{"formula": "Y6CoI10", "sg": "P-1", "xc": "Hartree-Fock", "remark": "doubtful", "calculated max. energy gap near E_F [eV]": 5.838}
{"formula": "SnGeTe2", "sg": "Fdd2", "case": "(100) surface, 19.4 Å film", "xc": "OFR2", "VBM depth below vacuum [eV]": 4.47}
{"formula": "La8Bi4SbTe3", "sg": "R-3m", "case": "neutral missing La atom (v_{La}) (next to 3 Bi and 3 Te), 32-atom cell", "xc": "PBEsol", "DOS within ~0.4 eV of E_F [states/eV per atom]": 0.315}
{"formula": "Sr2HfPtO6", "sg": "C2/m", "case": "neutral missing O atom (v_{O}) (5-fold site), 30-atom cell", "xc": "HSE06", "calculated max. energy gap near E_F [eV]": 3.345, "calculated ε(lowest unoccupied) − ε(highest occupied) [eV]": 3.345}
{"formula": "Sr5Mg", "case": "(10-10)-oriented slab, about 12 Å thick ({11-20} on the underlying hexagonal axes)", "xc": "LDA", "calculated band gap [eV]": 0.00}
{"formula": "Sr3Mg2Au4Ga2", "sg": "P-3m1", "case": "neutral Ga-on-Mg antisite (Ga_{Mg}), 33-atom cell", "xc": "HSE06", "DOS within ~0.4 eV of E_F [states/eV per atom]": 0.458}
{"formula": "Ti2WRh", "case": "(110)-oriented slab, about 9 Å thick, with Hf for the outermost Ti", "xc": "PBEsol", "work function [eV]": 4.38}
{"formula": "HfSi", "sg": "Fm-3m", "xc": "LDA", "DOS within ~0.4 eV of E_F [states/eV per atom]": 0.274}